Calculated properties

Compound	Symmetry	System	Functional	Result
PdSi₂	C2/m	-	PET-OMat-S (machine-learned potential)	bulk modulus 122 GPa
C₃BrN	P2₁/m	at 3 GPa	r²SCAN+D3(BJ)	CBM effective mass 0.80 m0